DFT results

* BaY2NiO5(100) [Immm, no. 71], slab thickness = 7.5 Å: HSE (remark: not the ground state) average nearest-neighbor distance ⟨dNN⟩ 2.178 Å, z_max − z_min of the slab's atomic positions 6.215 Å, minimum distance between any two atoms 1.940 Å
* MgPbSSe(11-20) [P-6m2, no. 187], slab thickness = 6.0 Å: DFT-LDA E_vac − E_CBM 4.49 eV
* Pd5HgP [P4/mmm, no. 123], Zn_Hg defect, substituted fraction x = 1/4: r²SCAN density of electronic states g(E) within roughly 0.4 eV on either side of the Fermi level 0.386 states/eV per atom
* K3BP2 [C2/c, no. 15], Se_P defect, substituted fraction x = 1/8: HSEsol calculated largest eigenvalue gap in the neighborhood of the Fermi level 1.145 eV, calculated HOMO-LUMO gap 0.851 eV, cell spin magnetic moment 1 Bohr magnetons, highest spin magnetic moment among all atomic sites 0.210 Bohr magnetons
* Pd6Ge2Sb [P31m, no. 157], Pb_Sb defect, substituted fraction x = 1/6: GGA-PBEsol (remark: doubtful) ΔE_sub 0.82 eV
* zinc cyanamide (ZnCN2) [I-42d, no. 122], (110) surface plane, slab thickness = 12.4 Å: r2SCAN+D3(BJ) E_surf 0.52 J/m²
* CsRbNa2Se2 [P4mm, no. 99]: HSE calculated largest eigenvalue gap in the neighborhood of the Fermi level 2.886 eV, calculated HOMO-LUMO gap 2.886 eV
* Ca3RhZn3 [P-1, no. 2]: GGA-PBEsol density of electronic states g(E) within roughly 0.4 eV on either side of the Fermi level 0.604 states/eV per atom